{"compound": "CoOsF6", "space_group": "R-3", "method": "r2SCAN meta-GGA", "lattice constant a [Å]": 5.045, "lattice constant c [Å]": 13.75, "density [g/cm³]": 5.968, "mean distance to the nearest neighbour [Å]": 1.959, "shortest distance between two atoms [Å]": 1.951}